First-principles data

Compound; Space group; Case; Method; Remark; Result
hexagonal MoTe2; -; C at an interstitial site, with the pure elements as reservoirs; HSE06; "a lower state may be missing; not checked against measurements"; "formation energy with Fermi level in mid gap 2.71 eV; most stable charge with Fermi level in mid gap 0.00 e; formation energy with Fermi level at valence band top (charge +2) 2.32 eV; formation energy with Fermi level at valence band top (charge +1) 2.48 eV; formation energy with Fermi level at valence band top (charge 0) 2.71 eV"
bixbyite In2O3; Ia-3; F at an interstitial site, in its lowest form at each charge; HSE06; "the same atoms are lower as another defect; the supercell may bias an open shell's anisotropy; not checked against measurements"; "change in formation energy at a hydrostatic volume change of -1.5% (charge +1, Fermi level at the valence band top) 159 meV; change in formation energy at a hydrostatic volume change of +1.5% (charge +1, Fermi level at the valence band top) -154 meV; change in formation energy at -2% biaxial strain in the (001) plane in the most favourable orientation (charge +1, Fermi level at the valence band top) 95 meV; change in formation energy at +2% biaxial strain in the (001) plane in the most favourable orientation (charge +1, Fermi level at the valence band top) -326 meV; change in formation energy at -1% strain under uniaxial stress along [110] in the most favourable orientation (charge +1, Fermi level at the valence band top) -3 meV; change in formation energy at +1% strain under uniaxial stress along [110] in the most favourable orientation (charge +1, Fermi level at the valence band top) -74 meV"